{"formula": "filled skutterudite Ru4CeP12", "xc": "AM05", "net magnetic moment [μB/atom]": 0.00}
{"formula": "hauerite (MnS2)", "sg": "#205", "xc": "DFT-PBE", "remark": "in its own antiferromagnetic order", "net magnetic moment [μB/atom]": 0.00}
{"formula": "LaCoGe3", "sg": "I4mm", "xc": "revTPSS", "net magnetic moment [μB/atom]": 0.00}
{"formula": "In2Eu3P4", "sg": "#58", "xc": "AM05", "net magnetic moment [μB/atom]": 2.32}